DFT results

At the ωB97M-V//PBE0-D3(BJ) level, the gas-phase reaction PdCp(allyl) + H2O → PdCp(OH) + propene (remark: not checked against measurements; unsure, as CCSD(T) disagrees; a ground state's spin is unsure) shows a ΔrH(298 K) of 155.1 kJ/mol, a reaction Gibbs free energy at 298 K and 1 bar of 138 kJ/mol, a reaction Gibbs free energy at 500 K and 1 bar of 126 kJ/mol and a reaction Gibbs free energy at 700 K and 1 bar of 115 kJ/mol.
According to PBE0-D3(BJ)//ωB97X-D3(BJ), the gas-phase reaction CoCp(CO) + Si(CH3)(OSiH3)3 → Co(Si(OSiH3)3)(CH3)Cp(CO) (second reactant: a molecular model of a methyl; surface modeled: a low-k organosilicate) (remark: not checked against measurements; a species has a lower, rearranged form; a species is a high-lying singlet, not what would really form) has a reaction enthalpy ΔHr (298 K) of 7.9 kJ/mol.
According to r2SCAN-D4//PBE0-D3(BJ), the gas-phase reaction SiCl4 → SiCl3 + Cl has a heat of reaction, ΔH, at 298 K of 441.7 kJ/mol.
At the PBE0-D3(BJ) level, the gas-phase reaction Ir(EtCp)(cod) + H2 → IrH(cod) + EtCpH (cod: 1,5-cyclooctadiene) (remark: not checked against measurements) shows a ΔrH(298 K) of 236.5 kJ/mol and a ΔrS(298 K, 1 bar) of 86 J/(mol K).
At the r2SCAN+rVV10//PBE0-D3(BJ) level, the gas-phase reaction CH2CHCHCCH2 → CH2CHCHCCH + H shows a heat of reaction, ΔH, at 298 K of 333.5 kJ/mol.
At the PW6B95-D3(BJ)//ωB97X-D3(BJ) level, the reaction Rh(acac) + HI → RhH(acac)I in the gas phase (acac: acetylacetonate) (remark: the same calculation in ωB97M-V missed its lab check on transition metals' reaction enthalpies; a ground state's spin is unsure) shows a reaction enthalpy ΔHr (298 K) of -188.7 kJ/mol.
According to optB88-vdW//PBE0-D3(BJ), the gas-phase reaction Al(CH3)2Cp → Al(CH3)Cp + CH3 (remark: not checked against measurements) has a heat of reaction, ΔH, at 298 K of 303.2 kJ/mol.
According to PBE0-D3(BJ), the gas-phase reaction Ti(N(CH3)2)2Cl2 → Ti(CH3NCH2)(N(CH3)2)Cl2 + H (remark: not checked against measurements) has a heat of reaction, ΔH, at 298 K of 322.8 kJ/mol and an entropy change of the reaction at 298 K and 1 bar of 116 J/(mol K).
At the r2SCAN+rVV10//PBE0-D3(BJ) level, the gas-phase reaction CH3CHCHCCH → CH3CHCCCH + H (remark: not checked against measurements) shows a heat of reaction, ΔH, at 298 K of 387.2 kJ/mol.
At the r2SCAN+rVV10//PBE0-D3(BJ) level, the gas-phase reaction Al(CH2CHCH2)(N(CH3)2)2 → Al(N(CH3)2)2 + CH2CHCH2 (remark: not checked against measurements) shows a heat of reaction, ΔH, at 298 K of 250.2 kJ/mol.
According to PBE0-D3(BJ), the gas-phase reaction SeBr2 + H2O → SeBr(OH) + HBr (remark: not checked against measurements) has a ΔrH(298 K) of 66.8 kJ/mol and a ΔrS(298 K, 1 bar) of 3 J/(mol K).
At the ωB97M-V//PBE0-D3(BJ) level, the gas-phase reaction IrHF2 → IrF + HF (remark: not checked against measurements; unsure, as CCSD(T) disagrees; spin-orbit coupling is treated only roughly) shows a ΔrH(298 K) of 198.1 kJ/mol, a reaction Gibbs free energy at 298 K and 1 bar of 161 kJ/mol, a reaction Gibbs free energy at 500 K and 1 bar of 136 kJ/mol and a reaction Gibbs free energy at 700 K and 1 bar of 112 kJ/mol.
At the ωB97M(2)//PBE0-D3(BJ) level, the gas-phase reaction Ru(EtCp)Me(CO)2 + SiH4 → Ru(EtCp)H(CO)2 + SiH3Me (remark: not checked against measurements) shows a ΔrH(298 K) of -63.0 kJ/mol.
According to r2SCAN+rVV10//PBE0-D3(BJ), the gas-phase reaction CH3C(NH)NH2 → NH2CNH + CH3 (remark: not checked against measurements) has a heat of reaction, ΔH, at 298 K of 347.3 kJ/mol.
According to r2SCAN-D4//PBE0-D3(BJ), the gas-phase reaction Mo(NEt2)6 + NH3 → Mo(NH2)(NEt2)5 + HNEt2 (remark: not checked against measurements; a species has a lower, rearranged form) has a ΔrH(298 K) of -18.8 kJ/mol.
At the r2SCAN-D4//PBE0-D3(BJ) level, the gas-phase reaction GaH2(NH2) → GaH + NH3 (remark: not checked against measurements) shows a ΔrH(298 K) of 130.2 kJ/mol.